DFT results

Within PBEsol (partly with r2SCAN force constants) + T-matrix and Boltzmann transport, Sc$_{C}$ in 4H-SiC (4H polytype, hexagonal (h) C site, charge +3, 2 unpaired electrons, Sc relaxed off the site, like an interstitial beside a vacancy, no free-carrier scattering, 1e20 defects/cm³) (remark: the same calculation in r2SCAN missed its lab check on dopants that give free carriers; the defect's scattering is probably a little low; leaves out scattering by the defect's spin or reorientation; from a small supercell, whose images affect the defect strongly) is found to have a mean phonon-defect scattering rate τ⁻¹ at 2 THz from the force-constant perturbation V$_{K}$ alone of 1.0 ns⁻¹, a mean phonon-defect scattering rate τ⁻¹ at 3 THz from the force-constant perturbation V$_{K}$ alone of 8.5 ns⁻¹, a mean phonon-defect scattering rate τ⁻¹ at 4 THz from the force-constant perturbation V$_{K}$ alone of 98 ns⁻¹, a mean phonon-defect scattering rate τ⁻¹ at 6 THz from the force-constant perturbation V$_{K}$ alone of 170 ns⁻¹, a mean phonon-defect scattering rate τ⁻¹ at 8 THz from the force-constant perturbation V$_{K}$ alone of 170 ns⁻¹ and a mean phonon-defect scattering rate τ⁻¹ at 12 THz from the force-constant perturbation V$_{K}$ alone of 210 ns⁻¹.
Within r2SCAN + T-matrix and Boltzmann transport, Pd on Ga's site in β-Ga2O3 (space group C2/m) (octahedral Ga site, charge +1, no free-carrier scattering, 1e20 defects/cm³) (remark: this method missed its lab check on dopants that give free carriers; the defect's scattering is probably a little low; the longest shear waves are probably too slow) is found to have a mean phonon-defect scattering rate τ⁻¹ at 1 THz from the force-constant perturbation V$_{K}$ alone of 0.11 ns⁻¹.
Ca$_{Ga}$ in ZnInGaO$_{4}$ (space group R3m) (ordered model, charge -1, no free-carrier scattering, 1e20 defects/cm³) was studied in r2SCAN + T-matrix and Boltzmann transport (remark: this method missed its lab check on dopants that give free carriers; the defect's scattering is probably a little low; the real, disordered material conducts heat much less well), where its mean phonon-defect scattering rate τ⁻¹ at 1.5 THz from the force-constant perturbation V$_{K}$ alone equals 0.97 ns⁻¹ and its mean phonon-defect scattering rate τ⁻¹ at 2 THz from the force-constant perturbation V$_{K}$ alone equals 7.4 ns⁻¹.
P$_{i}$ in AlN (charge +5, no free-carrier scattering, 1e20 defects/cm³) was studied in r2SCAN + T-matrix and Boltzmann transport (remark: this method missed its lab check on dopants that give free carriers; the defect's scattering is probably a little low; its structure depends on the supercell's size), where its mean phonon-defect scattering rate τ⁻¹ at 2 THz from the force-constant perturbation V$_{K}$ alone equals 1.3 ns⁻¹, its mean phonon-defect scattering rate τ⁻¹ at 3 THz from the force-constant perturbation V$_{K}$ alone equals 8.7 ns⁻¹, its mean phonon-defect scattering rate τ⁻¹ at 4 THz from the force-constant perturbation V$_{K}$ alone equals 38 ns⁻¹, its mean phonon-defect scattering rate τ⁻¹ at 6 THz from the force-constant perturbation V$_{K}$ alone equals 200 ns⁻¹, its mean phonon-defect scattering rate τ⁻¹ at 8 THz from the force-constant perturbation V$_{K}$ alone equals 270 ns⁻¹ and its mean phonon-defect scattering rate τ⁻¹ at 12 THz from the force-constant perturbation V$_{K}$ alone equals 370 ns⁻¹.